GGA-PBEsol predicts that AgSn2 (No. 194) (cell parameters taken from AgIn2) has a resistivity times mean free path, ρλ (along c) of 9.702 10⁻¹⁶ Ω m².
r²SCAN gives B4PAsSb2 (No. 160) an energy of formation of 0.13 eV per atom.
BEEF-vdW gives HfZrIr2As2 (No. 115) a volume of 19.5 Å³ per atom.
rVV10 predicts that Ba4Cl3FAt4 (No. 121) (remark: without LO-TO splitting) has a top optical phonon of 205 cm⁻¹.